{"formula": "gaseous WF5(OEt)", "case": "name: ethoxopentafluorotungsten", "xc": "ωB97M-V//ωB97X-D3(BJ)", "remark": "not checked against measurements; the ion is at best metastable", "adiabatic ionization energy [eV]": 10.79}
{"formula": "In on Ta's site in amorphous Ta4N5", "case": "mean over sites", "xc": "r²SCAN", "remark": "not checked against measurements; a learned potential made the glass; only 1 site gave a value; sites were chosen for an easy hop of the host's atom", "vacancy exchange barrier with a neighboring Ta vacancy [eV]": 0.80, "difference in vacancy-mediated diffusion activation energy from Ta self-diffusion, taken as barrier difference less vacancy binding energy [eV]": -0.22}
{"formula": "monoclinic HfO₂ with a (121) twin boundary", "xc": "r²SCAN", "remark": "not checked against measurements", "grain boundary energy per unit area [J/m²]": 1.461, "boundary excess volume Vxs per unit area [Å]": 0.15}
{"formula": "gas-phase dissociative electron attachment e⁻ + CH2SiMe3 → CH3Si(CH)(CH3)2⁻ + H", "case": "parent molecule: trimethylsilylmethyl radical", "xc": "B2GP-PLYP-D3(BJ)//ωB97X-D3(BJ)", "remark": "not checked against measurements", "thermodynamic threshold (T = 0 K) [eV]": 3.50}
{"formula": "In_BV_N centre in freestanding single-layer hexagonal BN", "xc": "r²SCAN+rVV10 + SOC", "remark": "the conduction band edge is a weakly bound state; such values missed their lab check", "trap depth Ec − Et (+/0) [eV]": 4.16, "trap depth Ec − Et (0/−) [eV]": 2.26}
{"formula": "amorphous phase of InGaZnO₄ (3 K/ps quench)", "case": "O atom (neighbours Zn at 1.94 Å (which has 5 O), Zn at 2.01 Å (4 O), In at 2.13 Å (5 O), Zn at 2.14 Å (4 O); 2.44 Å from the defect) at interstitial H (charge -1; as H on metal; nearest metals Zn at 1.6 Å, Zn at 1.7 Å, Ga at 2.7 Å, In at 2.9 Å and In at 3.3 Å)", "xc": "r²SCAN", "remark": "such values missed their lab check; a learned potential made the glass; usually not the lowest form at this charge; the sign means little, as η is near 1", "electric quadrupole coupling constant C_Q of the O-17 nucleus [MHz]": -3.02, "electric field gradient asymmetry parameter": 0.89}
{"formula": "W substituting for Ni at the Σ3 (112)[1-10] symmetric tilt grain boundary in NiAl with the CsCl structure", "case": "solute coverage of one atom per 0.80 nm²", "xc": "r²SCAN", "remark": "not checked against measurements", "Rice-Wang change in cleavage work per impurity atom (negative when embrittling), impurity left in place on cleavage [eV]": 0.74, "work of separation with solute minus that without, per area (solute not moved to another surface site after cleavage) [J/m²]": 0.15, "solute segregation energy to the free surface of NiAl, substitutional bulk reference, no migration to another surface site after cleavage (negative favours segregation) [eV]": 0.15}
{"formula": "surface decomposition of Al(C₂H₅)Cl₂* to Al(C₂H₅)Cl* + Cl* on the Al termination of Al₃Ti(110)", "xc": "RPBE//rev-vdW-DF2", "forward activation barrier from the adsorbed reactant [eV]": 0.18, "energy of the activated complex relative to the reactant in the gas phase [eV]": -0.69}
{"formula": "gaseous BMe2(CF3)", "xc": "PBE0-D3(BJ)", "d_min(B-C), central atom to ligand [Å]": 1.550, "upper end of the range of central B to ligand C distances [Å]": 1.616, "q_IAO of the central B [e]": 0.36, "Bader partial charge on the B centre [e]": 2.01}
{"formula": "an O vacancy near the interface of amorphous HfO2 on amorphous In3GaZn2O8", "case": "1.2 Å into the amorphous In3GaZn2O8 from interface 1, total charge 0, reaction: the O vacancy + H2 → 2 H on its cations", "xc": "r²SCAN+rVV10", "remark": "one path at one site in one model; not checked against measurements", "initial-state energy relative to the isolated neutral site and gas-phase H₂ [eV]": 0.18, "apparent reaction barrier measured from the isolated neutral site and gaseous H₂ [eV]": 1.36, "final-state energy relative to the isolated neutral site and gas-phase H₂ [eV]": -0.19}
{"formula": "clean Si(001)-2x1", "case": "reaction H2O(g) → OH* + H* (dissociative adsorption) at neighbouring atoms of two dimers in one row (bare Si and bare Si), lateral cell area of 2.36 nm²", "xc": "HSE06-D3(BJ)//r²SCAN+rVV10", "remark": "r2SCAN+rVV10 missed its lab check on barriers; the path was followed in a higher electronic state", "activation energy from the adsorbed state [eV]": 0.42, "ΔE‡ measured from the infinitely separated reactants [eV]": -0.47, "energy barrier of the reverse step [eV]": 1.91}
{"formula": "gas-phase reaction ZnH(iPr) → ZnH2 + propene", "xc": "transition-state theory on r²SCAN-D4//PBE0-D3(BJ)", "remark": "not checked against measurements", "log10 k_uni (s⁻¹) in the high-pressure limit at 200 °C": -5.2, "log10 k_uni (s⁻¹) in the high-pressure limit at 300 °C": -2.0, "log10 k_uni (s⁻¹) in the high-pressure limit at 400 °C": 0.3}